Calculated properties

HSE06+D3 gives a two-dimensional structure of gamma-H₄NBr (P4/nmm) (2-layer) a conduction band minimum below the vacuum level of 2.31 eV.

HSE06 predicts that a Ca atom occupying a Ba lattice site in hexagonal Ba-Ag-Bi compound BaAgBi (P6₃/mmc) (1-in-8 replacement) (remark: doubtful: it includes the strain energy of another functional's geometry) has a substitution energy of 0.73 eV.

HSE06 predicts that a two-dimensional structure of GaHgTeI has a theoretical maximum bandgap in the neighbourhood of the Fermi energy of 2.376 eV and a theoretical HOMO-LUMO energy gap ΔEHL of 2.376 eV.

SevenNet-0 (machine-learned potential) gives a neutral Ge interstitial in monoclinic Ba₉Ge₄O (C2/m) (28-atom cell, μi = μi(pure element)) a formation enthalpy of -0.57 eV.

PET-OMat-S (machine-learned potential) gives Ba substituting for La (next to 2 Ge and 1 In) in La4InGe (P21/m) (1 in 16) a substitution energy of 0.63 eV.

mBEEF gives a vanadium atom occupying a W lattice site in hexagonal tungsten ruthenium boride WRuB₄ (P-6m2) (1-in-4 replacement) (remark: doubtful: it includes the strain energy of another functional's geometry) a substitution energy of -0.09 eV.

HISS gives a (11-20) film of GdCuO2 (about 7 Å thick (on the ordered crystal's own axes), with Ga for the outermost Gd) a theoretical energy gap of 3.73 eV.

vdW-DF3-opt1 gives the (101) surface of Ti5Te4 (I4/m) (6.9 Å film) an electron work function of 3.93 eV.

r2SCAN gives Cs2CeBr6 (P-3m1) a ΔHf of -2.12 eV per atom.

TASK gives cubic Mg-Sc-Ni-Cu compound MgScNiCu (F-43m) a theoretical energy gap of 0.00 eV.

r2SCAN predicts that a (10-11)-oriented hexagonal lanthanum manganese tin germanide LaMn₆Sn₄Ge₂ surface (P6/mmm) (8.1 Å thick film) has a density of states N(E) averaged over approximately EF ± 0.2 eV of 0.517 states/eV per atom, a degree of spin polarisation around EF of -29.04 % and a maximum local spin moment of 4.220 μB.

WC gives a neutral S interstitial in triclinic Zn₃Cd₃SSe₅ (P1) (24-atom cell, μi = μi(pure element)) (remark: doubtful: it includes the strain energy of another functional's geometry) a formation enthalpy of 1.37 eV.

PBEsol gives monoclinic cesium thallium gallium oxide Cs₃TlGa₂O₆ (C2/m) an electron effective mass m* of 0.29 m_e.

PBEsol gives a neutral Ta vacancy (next to 7 Ru and 5 Si) in monoclinic tantalum ruthenium silicide TaRuSi (P2₁/m) (36-atom cell, μi = μi(pure element)) a formation enthalpy of 3.28 eV.

PBEsol gives trigonal strontium bismuth oxide SrBi₂O₆ (P-31m) a theoretical smallest direct gap of 1.516 eV.

rev-vdW-DF2 gives a sheet of In3Se4 an electron work function of 5.25 eV.

PBEsol predicts that hexagonal Ti₄SiC₂S (P-6m2) has a lowest q = 0 optical phonon frequency ν_opt (minus sign if imaginary) of 139.1 1/cm.

r2SCAN+D3(BJ) predicts that a neutral vanadium vacancy in trigonal VCl₃ (vanadium(III) chloride) (P-31m) (24-atom host supercell, V-rich regime) (remark: doubtful: the run may have ended in a false, metastable or unconverged electronic or spin state) has a formation enthalpy of 5.48 eV.

PBEsol predicts that a neutral B vacancy (3-fold site) in monoclinic CaB₂S₄ (Cc) (42-atom simulation cell) has a net μ_spin per cell of 1 μB.

PET-OMAD-S (machine-learned potential) gives HfTa2NbC4 (R3m) a volume of 11.2 Å^3/atom.

PBEsol predicts that monoclinic Pt-Cu-Ag compound PtCuAg₄ (C2/m) has a ΔHf of 0.04 eV per atom.

HSE06 predicts that a (1 0 0)-oriented monoclinic BiMgS₂Br surface (C2/m) (6.3 Å thick film) has a theoretical smallest direct gap of 2.117 eV.

r2SCAN+rVV10 gives As substituting for P in PH4I (P4/nmm) (1 in 8) a theoretical maximum bandgap in the neighbourhood of the Fermi energy of 4.241 eV and a theoretical HOMO-LUMO energy gap ΔEHL of 4.241 eV.

r2SCAN+SOC gives a Li atom occupying a Cu lattice site in cubic Ni-Cu-Al compound NiCuAl₂ (Fm-3m) (1-in-8 replacement) (remark: doubtful: it includes the strain energy of another functional's geometry) a substitution energy of 0.10 eV.

BEEF-vdW gives a neutral In vacancy in monoclinic ordered In₀.₂₅Al₀.₇₅P (Cm) (48-atom simulation cell) (remark: doubtful: the moment doesn't fit the electron count, so bands are partly filled on this k-mesh) a net μ_spin per cell of 1.999 μB and a maximum local spin moment of 0.299 μB.

PBEsol predicts that a Bi atom occupying a Sn lattice site in monoclinic strontium calcium tin telluride Sr₂CaSnTe₄ (P2/m) (1-in-4 replacement) has a substitution energy of 1.25 eV.

PBEsol predicts that a (11-20)-oriented rhombohedral lanthanum zinc platinum oxide La₂ZnPtO₆ surface (R-3) (5.7 Å thick film) has an E_surf of 1.24 J/m2.

r2SCAN+SOC predicts that Sc substituting for Hf (site 2 of 3) in Hf3TaAl2C2 (P3m1) (1 in 12) (remark: doubtful: it includes the strain energy of another functional's geometry) has a substitution energy of 0.48 eV.

r2SCAN gives monoclinic Ca-Zn-Ga compound Ca₆Zn₅Ga (C2/m) a density of states N(E) averaged over approximately EF ± 0.4 eV of 0.562 states/eV per atom.

HSE06 predicts that a (1 0 0)-oriented orthorhombic Al₃GaBAs₅ surface (Imm2) (5.8 Å thick film) (remark: doubtful: it includes the strain energy of another functional's geometry) has an E_surf of 0.85 J/m2.

HISS gives a slab model of the (001) surface of Mo-Co compound MoCo₂ (approximately 8 Å in thickness, {0001}-oriented in the parent hexagonal frame, aluminum in place of the outermost cobalt) a theoretical energy gap of 0.00 eV.

MS-PBEl predicts that La4SnPbGe4 (P4/m) has a volume of 26.6 Å^3/atom.